{"compound": "(100)-oriented CuBiOTe surface", "space_group": "P4/nmm, no. 129", "system": "d_slab = 4.0 Å", "method": "PBE+D3(BJ)", "work function [eV]": 3.59}
{"compound": "elemental tin (Sn)", "system": "(110)-oriented film, ~12 Å thick", "method": "PBEsol", "work function [eV]": 4.42}
{"compound": "(100)-oriented Ga3As2Sb surface", "space_group": "I-4m2, no. 119", "system": "d_slab = 6.2 Å", "method": "PBE+D3(BJ)", "remark": "doubtful", "work function [eV]": 4.66}
{"compound": "vanadium(IV) sulfide (VS2)", "space_group": "P-3m1, no. 164", "system": "two-dimensional (2D) nanosheet, 2 monolayers", "method": "PBE+D3(BJ)", "work function [eV]": 5.55}
{"compound": "TiNbN2", "space_group": "I41/amd", "system": "(001) surface, 6.4 Å film", "method": "PBEsol", "remark": "doubtful", "work function [eV]": 2.87}
{"compound": "Ni2PAsS2", "space_group": "P21", "system": "(001) surface, 16.9 Å film", "method": "PBE", "work function [eV]": 4.93}
{"compound": "tungsten monophosphide (WP)", "system": "(100)-oriented film, approximately 8 Å thick, with Bi on the outermost P sites", "method": "WC", "work function [eV]": 4.50}
{"compound": "IrRhAl2", "space_group": "P4/mmm", "system": "(110) surface, 6.3 Å film", "method": "PBEsol", "work function [eV]": 4.97}
{"compound": "ScCu3", "space_group": "I4/mmm", "system": "(100) surface, 5.9 Å film", "method": "LDA", "work function [eV]": 4.10}
{"compound": "(10-10)-oriented Ti2CN surface", "space_group": "P-3m1, no. 164", "system": "d_slab = 7.8 Å", "method": "PBE", "work function [eV]": 2.98}
{"compound": "Pd3P", "space_group": "Pnma", "system": "(010) surface, 11.1 Å film", "method": "PBE", "work function [eV]": 4.31}
{"compound": "HfSnSe4", "system": "two-dimensional (2D) nanosheet", "method": "rSCAN", "work function [eV]": 6.10}